First-principles data

r2SCAN meta-GGA run on low-density a-InGaZnO4 model with ρ = 5.53 g·cm⁻³, O atom (bonded to 2 In and 1 Ga; 3.62 Å from the defect) at interstitial H (charge +1; as a hydroxyl; nearest metals Zn at 2.4 Å, In at 2.6 Å, In at 2.7 Å, Ga at 2.9 Å and In at 3.4 Å) (remark: not checked against measurements; a learned potential made the glass; includes a lasting rearrangement of the glass; without the cell's charged background, about 0.2 eV higher per unit of positive charge; with the core hole its sign may differ) finished: initial-state O 1s binding-energy shift (relative to its element's mean in the defect-free film) = 0.08 eV, initial-state O 1s binding-energy shift (relative to the same atom without the defect) = -0.01 eV